Q: What does PBEsol on r2SCAN+rVV10 geometries give for oxygen-deficient Lu-doped rutile TiO₂ (2 Ti-site Lu and 1 O vacancy in 16 f.u.) (space group P1, lowest-energy configuration sampled, fully relaxed at zero pressure, a ≤ b in the parent rutile frame) (remark: not checked against measurements; the rutile cell can't hold a distortion that may lower it)?
A: The mean Born effective charge of O along a is -2.82 e, the mean Born effective charge of O along b is -2.81 e and the mean Born effective charge of O along c is -3.37 e.

Q: What does RPBE on rescaled r2SCAN geometries (VASP) give for substitutional Mg on the Ru site at the (111) intrinsic stacking fault in Ru [#225] (bulk site taken as the zero of energy) (remark: not checked against measurements; the reference site may not be converged)?
A: The site energy (1.1 Å from the fault's middle, in hexagonal stacking) is 0.409 eV, the site energy (3.2 Å from the fault's middle, in cubic stacking) is 0.071 eV and the site energy (5.4 Å from the fault's middle, in cubic stacking) is -0.105 eV.

Task: estimate the ωB97M-V/SMD//B3LYP-D4 result for the aqueous-phase reaction between CH₃C(O)OOH and GeHF₂(SiH₃) forming CH₃COOH and GeHF₂(OSiH₃) (1 M in pure H2O, no dissociation, no explicit solvent waters) (remark: checked against only a few measurements).
Answer: Gibbs energy of reaction at 25 °C -444.5 kJ/mol and electronic energy of reaction -452.0 kJ/mol

Task: estimate the LAK on r2SCAN geometries result for an O atom (bonded to 3 In and 1 Ga; 3.91 Å from the defect) at an O vacancy (charge 0; the missing O was bonded to 2 In and 1 Zn; nearest metals In at 1.8 Å, Zn at 2.1 Å, In at 2.5 Å, Ga at 3.1 Å and Ga at 3.6 Å) in underdense amorphous InGaZnO₄ of density 5.24 g/cm³ (remark: such values missed their lab check; a learned potential made the glass; the sign means little, as η is near 1).
Answer: quadrupole coupling C_Q of ¹⁷O -2.08 MHz

Task: estimate the B2GP-PLYP-D3(BJ)//ωB97X-D3(BJ) result for the gas-phase dissociative electron attachment e⁻ + AsCl2(NCO) → AsCl2 + NCO⁻ (remark: not checked against measurements).
Answer: thermochemical threshold energy at 0 K -0.24 eV

Q: What does PBEsol on r2SCAN+rVV10 geometries give for a free-standing (110) film of 12 cation layers cut from zinc blende (F-43m) AlN (indexed on a 4.4 × 4.4 × 4.4 Å cell, bare) (remark: not checked against measurements)?
A: The surface energy (mean of both faces) is 2.46 J/m2, the energy relative to the bulk wurtzite (P63mc) phase is 388.9 meV per cation, the energy of the crystal that it was cut from relative to the bulk wurtzite (P63mc) phase is 44.7 meV per cation and the magnitude of the difference between its faces' vacuum levels is 0.00 eV.

Task: estimate the r2SCAN+rVV10 result for an isolated TiO₂(112) slab of 6 cation layers cleaved from bulk anatase (I41/amd) (clean surface) (remark: this method missed its lab check).
Answer: change from the bulk in the spacing between cation layers 1 and 2 (counted from the surface, mean of both faces) -2.1 %, change from the bulk in the spacing between cation layers 2 and 3 (counted from the surface, mean of both faces) -0.4 % and change from the bulk in the spacing between cation layers 3 and 4 (counted from the surface, mean of both faces) -0.6 %

Q: What does r2SCAN+rVV10 give for Pt_2 on clean monoclinic HfO₂(-111) (lowest-energy structure found, unreacted with the surface) (remark: this method missed its lab check; rests on an intact structure that is metastable against reacting with the surface; a lower structure may have been missed)?
A: The binding energy per atom against isolated adatoms (positive if bound) is 0.78 eV and the energy to detach one atom as an isolated adatom is 1.55 eV.

Task: estimate the harmonic transition-state theory on r2SCAN+rVV10//rev-vdW-DF2 result for the surface reaction SiH₂Cl₂_ads → SiHCl₂_ads + H_ads on single-crystal Rh(211) (remark: the same calculation in rev-vdW-DF2 missed its lab check on barriers; it probably has a faster way to split; the saddle is mainly another motion than the bond's breaking; the slab's lower magnetic state isn't used; further bonds break past the saddle).
Answer: log10 of the forward rate constant in s⁻¹ (200 °C) 12.3, log10 of the forward rate constant in s⁻¹ (300 °C) 12.4, log10 of the forward rate constant in s⁻¹ (400 °C) 12.4, log10 of the backward rate constant in s⁻¹ (300 °C, per site at unit coverages) -5.2 and log10 of the reaction probability per collision from the gas (300 °C) 0.0

Task: estimate the DD-RSH-CAM result for Mgᵢ in beta-MoSi₂ [#180] (remark: the guest may have taken a host atom's site; this charge state isn't settled).
Answer: distance from the Mg atom to its nearest neighbour, Si (charge 0) 2.31 Å

Q: What does CCSD(T)//ωB97X-D3(BJ) give for the gas-phase dissociative electron attachment e⁻ + TiCl3(NH2) → TiCl3⁻ + NH2 (remark: not checked against measurements; a large triples correction)?
A: The thermochemical threshold energy at 0 K is 1.59 eV.

Task: estimate the a collision-limit estimate on ωB97M-V//PBE0-D3(BJ) result for the gas-phase reaction SiI3 → SiI2 + I (remark: not checked against measurements).
Answer: log10 of an upper bound on the high-pressure rate constant in s⁻¹ (200 °C) 1.8, log10 of an upper bound on the high-pressure rate constant in s⁻¹ (300 °C) 4.4 and log10 of an upper bound on the high-pressure rate constant in s⁻¹ (400 °C) 6.1

Task: estimate the optB88-vdW//rev-vdW-DF2 result for dissociation of adsorbed C₂H₄ into 2 adsorbed CH₂ on the Al/Rh-terminated RhAl(110) surface (remark: the same calculation in rev-vdW-DF2 missed its lab check).
Answer: activation barrier from the adsorbed reactant 1.97 eV and energy of the transition state relative to the gas-phase reactant 0.94 eV

Q: What does LAK on r2SCAN geometries give for an H atom (of a hydroxyl; nearest O at 0.998 and 1.73 Å; its O has Zn at 2.10 Å (which has 4 O), In at 2.28 Å (5 O), In at 2.36 Å (6 O)) at interstitial H (charge +1; as a hydroxyl; nearest metals Zn at 2.5 Å, In at 2.6 Å, In at 2.7 Å, In at 3.1 Å and Ga at 3.2 Å) in amorphous In-Ga-Zn oxide (In:Ga:Zn = 5:1:6) (remark: such values missed their lab check, which had only other elements; a learned potential made the glass)?
A: The quadrupole coupling C_Q of ²H is 0.199 MHz and the field-gradient asymmetry η is 0.05.

Q: What does B2GP-PLYP-D3(BJ)//ωB97X-D3(BJ) give for the gas-phase dissociative electron attachment e⁻ + Ru(allyl)(cod) → Ru(allyl)⁻ + cod (cod: 1,5-cyclooctadiene) (remark: not checked against measurements; a ground state's spin is unsure; lacks the spin-orbit correction)?
A: The thermochemical threshold energy at 0 K is 2.98 eV.

Task: estimate the ωB97X-D3(BJ) result for gaseous SiCl2(NiPr2)⁻ (singlet, anion of: dichloro(diisopropylamido)silicon).
Answer: Si-Cl distance (center to ligand) 2.238 Å, Si-N distance 1.766 Å, Cl-Si-Cl angle 94 degrees and Cl-Si-N angle 98 degrees

Task: estimate the HSE06 on r2SCAN geometries result for an O atom (bonded to 1 In, 1 Ga and 1 Zn; 3.38 Å from the defect) at an O vacancy (charge +2; the missing O was bonded to 2 In, 1 Ga and 1 Zn; nearest metals Ga at 2.1 Å, In at 2.3 Å, Zn at 2.5 Å, In at 2.7 Å and Ga at 3.6 Å) in amorphous mixed oxide of indium, gallium and zinc in the atomic proportions 1:3:2 (remark: such values missed their lab check; a learned potential made the glass; includes a lasting rearrangement of the glass).
Answer: quadrupole coupling C_Q of ¹⁷O 5.67 MHz

Q: What does ωB97M-V//ωB97X-D3(BJ) give for gaseous Al(vinyl) (name: vinylaluminium)?
A: The ground-state spin multiplicity is 1.

Q: What does ωB97M-V/SMD//B3LYP-D4 with no outer waters give for aqueous-phase [Co(C₃H₆NO₃)(H₂O)₄]+ (octahedral, quartet, ligand bound by 1 amine N and 1 carboxyl O, protonated at alcohol O; ligand, in any protonation state: L-serinate)?
A: The intrinsic atomic orbital charge on Co is 1.41 e, the intrinsic atomic orbital charge on the L-serinate ligand is -0.67 e, the mean intrinsic atomic orbital charge per water ligand is 0.07 e, the intrinsic atomic orbital charge on the most positive H is 0.433 e and the spin population on Co is 2.78.

Q: What does HSE06 on r2SCAN geometries give for an In atom (neighbours O at 2.03, 2.06, 2.13 and 2.14 Å; nearest metal Zn at 3.12 Å; 2.73 Å from the defect) at an O vacancy (charge +1; the missing O was bonded to 3 In and 1 Zn; nearest metals Zn at 1.9 Å, In at 2.1 Å, In at 2.4 Å, In at 2.7 Å and Zn at 3.6 Å) in amorphous mixed oxide of indium, gallium and zinc in the atomic proportions 1:1:2 (remark: not checked against measurements; a learned potential made the glass; it may ionize in a larger cell; this method's Ga and In couplings were 30 to 70% too small in two measured radicals; the isotropic part lacks core polarization; this form is never the stable one in HSE06)?
A: The isotropic ¹¹⁵In hyperfine coupling is 112 MHz, the principal ¹¹⁵In hyperfine value (smallest in size) is 110 MHz, the principal ¹¹⁵In hyperfine value (middle in size) is 111 MHz and the principal ¹¹⁵In hyperfine value (largest in size) is 114 MHz.

Q: What does ωB97M-V/SMD//B3LYP-D4 with 12 explicit outer waters and a learned potential's vibrations give for the aqueous conversion of [Fe(C2H2N3)(H2O)5]⁺ (octahedral, quintet, ligand bound by 1 ring N) to [Fe(C2H3N3)(OH)(H2O)4]⁺ (octahedral, quintet, ligand bound by 1 ring N, protonated at ring N) (balanced by liquid water; ligand, in any protonation state: 1,2,4-triazole) (remark: not checked against measurements; unsure by about 10 kJ/mol)?
A: The standard Gibbs energy change at 25 °C is 12.0 kJ/mol.

Q: What does rev-vdW-DF2 give for Al/Co-terminated CoAl(110) with adsorbed CH₃NHCH₂ (remark: this method missed its lab check)?
A: The formation energy (against CH4(g), NH3(g) and H2(g)) is 1.17 eV.

Q: What does r2SCAN+SOC + Boltzmann transport with a constant mean free path give for Ni2HfSb [P63/mmc] (r2SCAN structure) (remark: the same calculation in r2SCAN missed its lab check; so anisotropic that a polycrystal's value can lie far from the mean)?
A: The apparent carrier density from the size of the mean Hall coefficient at 295 K is 2.00 ×10²² cm⁻³ and the Hall mobility at 295 K per nm of mean free path is 1.99 cm²/(V s).

Task: estimate the B2GP-PLYP-D3(BJ)//ωB97X-D3(BJ) result for the gas-phase ion-pair formation e⁻ + BH2I → BH2⁺ + I⁻ + e⁻ (remark: not checked against measurements).
Answer: thermochemical threshold energy at 0 K 8.92 eV

Task: estimate the LC-ωPBE-D3(BJ)/SMD//B3LYP-D4 with no outer waters result for the aqueous conversion of [Ga(C3H6NO3)(H2O)4]²⁺ (octahedral, singlet, ligand bound by 1 amine N and 1 carboxyl O, protonated at alcohol O) to [Ga(C3H7NO3)(OH)(H2O)4]²⁺ (octahedral, singlet, ligand bound by 1 carboxyl O, protonated at alcohol O and amine N) (balanced by liquid water; ligand, in any protonation state: L-serinate) (remark: not checked against measurements).
Answer: standard Gibbs energy change at 25 °C 20.3 kJ/mol

Q: What does optB86b-vdW give for 5L WSe₂ (AbA BaB AcA BaB AbA) (stacking written from the bottom layer up, anion sites capitalized) (remark: not checked against measurements)?
A: The spacing between the facing atomic planes of layers 1 and 2 (from the bottom) is 3.188 Å, the spacing between the facing atomic planes of layers 2 and 3 (from the bottom) is 3.199 Å, the spacing between the facing atomic planes of layers 3 and 4 (from the bottom) is 3.199 Å and the spacing between the facing atomic planes of layers 4 and 5 (from the bottom) is 3.188 Å.

Q: What does PBEsol ΔSCF on r2SCAN+rVV10 geometries give for a Si atom (in Cl3Si; bonded to 3 Cl, and to O of the surface) of reacted SiCl4 (split into Cl3Si (on Al and O) and Cl (on Al)) on bare α-Al₂O₃ (0001) substrate (surface coverage 0.73 nm⁻²) (remark: not checked against measurements; other products may be lower)?
A: The core-level Si 2p3/2 binding-energy shift (relative to Si bonded to 4 Cl in gaseous SiCl4) is -1.30 eV.

Q: What does DD-RSH-CAM give for C_Mg in B1 MgO?
A: The emission width at 300 K (hole capture at charge +1) is 1.17 eV.

Task: estimate the B2GP-PLYP-D3(BJ)//ωB97X-D3(BJ) result for gaseous ReMe3 (name: trimethylrhenium).
Answer: vertical ionization energy 6.56 eV

Q: What does ωB97M-V//ωB97X-D3(BJ) give for dissociative electron attachment to gas-phase VO(OH)₃ forming OH⁻ and VO(OH)₂ (remark: not checked against measurements)?
A: The thermochemical threshold energy at 0 K is 2.14 eV.

Q: What does LAK ΔSCF on r2SCAN geometries give for an In atom (neighbours O at 2.11, 2.14, 2.20, 2.20 and 2.23 Å; H at 1.90 Å; nearest metal In at 3.11 Å; 1.9 Å from the defect) at interstitial H (charge -1; as H on metal; nearest metals In at 1.9 Å, In at 2.0 Å, In at 2.8 Å, In at 2.8 Å and In at 3.3 Å) in amorphous In₂O₃ (a-In₂O₃) (remark: not checked against measurements; a learned potential made the glass; usually not the lowest form at this charge; without the cell's charged background, about 0.2 eV higher per unit of positive charge)?
A: The core-level In 3d binding-energy shift (relative to its element's mean in the defect-free film) is -0.40 eV.

Task: estimate the rev-vdW-DF2 result for MoOBr₄(ad) → MoBr₄(ad) + O(ad) on β-Mo₂N(001) (Mo/N-terminated) (remark: this method missed its lab check; the path may rise further; a much lower path may exist; only an estimate, as no saddle converged; further bonds break past the saddle).
Answer: activation barrier from the adsorbed reactant 1.55 eV and energy of the transition state relative to the gas-phase reactant -4.91 eV